With mBJ, we obtain for RbCrF6 (R-3) (-3.6% biaxial strain in the (0001) plane) a net magnetization of 0.12 Bohr magnetons per atom. With N12, we obtain for Ca2Mg2PAsI2 (P2/m) (remark: doubtful: it includes the strain energy of another functional's geometry) a formation energy referenced to the P2/m phases of Ca4PAsI2 and Mg4PAsI2 of 2.851 meV atom⁻¹. Calculations on Pd3In (Pm-3m, No. 221) (+2% uniaxial deformation along [001], cell otherwise fixed) with DFT-HSE06 yield a lowest Γ-point phonon frequency excluding acoustic modes (imaginary reported as negative) of 108.6 cm^-1. Calculations on Ga2AlBSb4 (P3m1, No. 156) with DFT (LDA) yield a density of states within about 0.2 eV of the Fermi energy of 0.046 states/eV per atom. Calculations on BaLaTe2 (R-3m) with DFT-r2SCAN yield a density of states within about 0.2 eV of the Fermi energy of 0.515 states/eV per atom, a mean carrier speed at the Fermi energy of 5.177 10⁵ m/s, an isotropically averaged Drude plasma energy of 3.507 eV, a Drude plasma frequency for light polarized in the basal plane of 3.564 eV, a c-axis unscreened plasma energy of 3.391 eV and a ρ × λ (directional average) of 23.73 10⁻¹⁶ Ω m². With PET-MAD-S 1.6 (machine-learned potential), we obtain for BaTiN2 (I-42d, No. 122) an atomic volume of 17.0 Å3/atom. With M06-SX, we obtain for chalcopyrite ZnSnN2 (I-42d) (+1% biaxial strain in the (001) plane) a computed band gap Eg of 1.57 eV. With DFT-r2SCAN, we obtain for Zr3O (R-3c, No. 167) (cell parameters taken from Zr3N) (remark: doubtful) a phonon-limited in-plane resistivity ρab at room temperature of 86.19 μΩ-cm, an e-ph resistivity at room temperature (I ∥ c) of 36.55 μΩ-cm, a λ of 0.220 and an electron MFP at room temperature of 6.108 nm. Calculations on ordered Ge0.5Si1.5C3 (Cm, No. 8) with DFT-PBEsol yield a lowest Γ-point phonon frequency excluding acoustic modes (imaginary reported as negative) of 145.6 cm^-1. With MACE-MPA-0 (machine-learned potential), we obtain for CaZnO2 (P3121, No. 152) a ΔEf of -2.25 eV per atom. With DFT-HSE06, we obtain for YRuIn5 (P4/mmm) an atomic volume of 22.8 Å3/atom. With DFT-PBEsol, we obtain for Ti4WCu3 (P4/mmm, No. 123) a theoretical density of 8.115 g/cc, an average nearest-neighbor distance ⟨dNN⟩ of 2.655 Å, a lattice parameter a of 3.113 Å and an avg. NN distance at the W site (8 neighbors) of 2.665 Å.